At the rev-vdW-DF2 level, CH3CH(CH3)NC(CH3)N on the mixed cobalt/silicon-terminated CoSi (100) surface shows a minimum adsorbate–surface N–Si distance of 1.75 Å, a minimum adsorbate–surface N–Co distance of 1.94 Å, a r_max(C–C), adsorbate-internal bonds of 1.53 Å and a max. C-N bond length (adsorbate) of 1.48 Å.

At the ωB97M-V//ωB97X-D3(BJ) level, gas-phase fragmentation of the NbS⁻ anion to Nb⁻ and atomic S (remark: not checked against measurements; a ground state's spin is unsure; spin-contaminated; an atom's spin-orbit lowering may be too small) shows an E_diss at 0 K of 5.76 eV.

At the DFT (r2SCAN) level, an Ag substitutional in elemental silicon (charge +1) (remark: rough, as its electronic state depends on the k-points) shows an off-center displacement of Ag of 0.11 Å.

At the DFT (PBEsol) level, Ga0.75Sc0.25N (wurtzite), B content 2.08% of cation sites (stress-free, one quasi-random Ga35Sc12BN48 cell) (remark: not checked against measurements) shows a static dielectric tensor component ε11 = ε22 at constant strain (3 ∥ c) of 11.09 and a static dielectric constant parallel to c at constant strain, ε∥^S of 13.44.

According to r²SCAN ΔSCF on r²SCAN+rVV10 geometries, an Al atom (in C3H9Al; bonded to 3 C, and to O of the surface) of the adsorbed product of the step O-SiMe3* + Al2Me6 → O-Al2Me5* + SiMe4 (earlier: SiMe3(NMe2) binds at O-H and loses NMe2 as HNMe2) on α-cristobalite SiO2(101) with 4.9 single silanols per nm² (coverage 0.61 per nm²) (remark: not checked against measurements; the product may have lower forms) has a core-level Al 2p3/2 binding-energy shift (relative to Al bonded to 4 C in gaseous Al2Me6) of -0.13 eV, an initial-state part of the Al 2p3/2 shift (relative to Al bonded to 4 C in gaseous Al2Me6) of 0.34 eV and a final-state (screening) part of the Al 2p3/2 shift (relative to Al bonded to 4 C in gaseous Al2Me6) of -0.47 eV.

At the ωB97M-V//ωB97X-D3(BJ) level, gas-phase decomposition of the MoCl4(OH)⁻ anion to OH⁻ and neutral MoCl4 (remark: not checked against measurements) shows an E_diss at 0 K of 4.85 eV.

At the rev-vdW-DF2 level, the bond scission of adsorbed CH3C(N)CH2O that gives CH3C(CH2)N* and O* on copper (111) shows a breaking C-O bond distance at the TS of 2.17 Å, an imaginary frequency of the transition state (magnitude, rigid slab) of 287 cm⁻¹, a net QTAIM charge on the adsorbate in the transition state of -1.33 e and a zero-point energy correction to the forward activation energy of -0.06 eV.

At the r²SCAN+rVV10//rev-vdW-DF2 level, the reaction Rh(C2H4)2(acac)* → Rh(CH3C(O)CHC(CH2)O)(C2H4)2* + H* on Rh(211) (acac: acetylacetonate) (remark: the same calculation in rev-vdW-DF2 missed its lab check; the slab's lower magnetic state isn't used) shows an Ea from the adsorbed reactant of 0.31 eV and a saddle-point energy with respect to the gaseous reactant of -3.07 eV.

At the optB88-vdW//r²SCAN+rVV10 level, the reaction [C4H9S]* + Ru(tmm)(CO)3 → [C4H9S]Ru(tmm)(CO)2* + CO (Ru(tmm)(CO)3 = tricarbonyl(trimethylenemethane)ruthenium) at a full inhibitor layer of butanethiol (bound by BuSH + OH* → C4H9S* + H2O; 2.7 per nm²) on amorphous TiO2 with 4.1 OH per nm² (1.46 nm² cell) (remark: not checked against measurements; one patch of a glass that a learned potential made) shows a reaction energy to the adsorbed products, relative to the separated reactants of 0.24 eV and a reaction energy from the separated reactants to the separated products of 0.26 eV.

At the DFT (PBEsol) level, the Al-terminated θ-CuAl2(110) / Si-terminated fluorite CoSi2(111) junction (listed from the bottom up, matched at 4:7 surface cells, strained by up to 1.8%, each crystal's close-packed rows turned from the last one's by 9°) (remark: the same calculation in r2SCAN missed its lab check; an idealized interface; a lower structure may exist) shows a work of adhesion (WoA) at the bottom CuAl2/top CoSi2 interface of 2.10 J m⁻².

According to DFT (r2SCAN), interstitial O in HfN in Fm-3m (most stable site, O next to 4 Hf and 4 N) has a minimum O-Hf distance of 1.99 Å, a minimum O-N distance of 2.25 Å and a separation of the oxygen atom from the closest ideal O-neighboring nitrogen lattice site of 1.95 Å.

According to transition-state theory on r²SCAN+rVV10, the reaction RuO4 → RuO3* + O* at a full inhibitor layer of bis(dimethylamino)dimethylsilane (bound by SiMe2(NMe2)2 → SiC6H17N2* + ½ H2; 1.9 per nm²) on bare Ru(0001) surface (1.57 nm² cell, gas at 10 Pa) (remark: not checked against measurements; from a constrained structure, not a true saddle; the inhibitors move aside, over an unknown barrier; with estimated vibrations) has a log10 of the probability of reaction per gas-surface collision at 250 °C of 0.0.

According to ωB97M-V//ωB97X-D3(BJ), gaseous Sn(CH2tBu)Cl2 (name: dichloro(neopentyl)tin) (remark: not checked against measurements) has an adiabatic ionization energy of 7.35 eV.

According to DD-PBE0, molecular O2 at an interstitial site in a-InGaZnO4 generated with a cooling rate of 270 K/ps (at a site beside a void where it rests at charge 0 as a triplet O2 molecule, with O bonded to no metal, and O bonded to no metal) (remark: a learned potential made the glass; not checked against measurements, and a related check on crystals missed; one site in one model; includes a lasting rearrangement of the glass) has a transition level ε(0/2−) measured down from the CBM of 1.23 eV, a transition level ε(0/−) measured down from the CBM of 1.14 eV and a transition level ε(−/2−) measured down from the CBM of 1.31 eV.

At the transition-state theory on RPBE level, a single C atom adsorbed on Ni(111) (remark: the same calculation in r2SCAN+rVV10 missed its lab check on barriers) shows a rate constant k_hop(25 °C) per path, easiest direction of 1.1e+08 s⁻¹, a rate constant k_hop(100 °C) per path, easiest direction of 1.2e+09 s⁻¹, a rate constant k_hop(250 °C) per path, easiest direction of 1.7e+10 s⁻¹ and a rate constant k_hop(400 °C) per path, easiest direction of 7.4e+10 s⁻¹.

According to ωB97M-V//r²SCAN+rVV10, the reaction Hf(HCOO)2* + 2 F* → Hf vacancy + HfF2(HCOO)2(g) at a top Hf atom (originally bonded to already come out onto the surface, 6.3 Å from its site, and has 6 F) on surface-fluorinated monoclinic HfO2(-111) (F coverage: 18.3 atoms/nm²) (in a rebuilt form of the surface, 1.31 nm² cell) (remark: not checked against measurements; the surface has many rebuilt forms, and lower ones may exist; the surface is metastable, as it has a lower form) has an energy cost of releasing the etch product from the surface into the gas phase of 4.04 eV.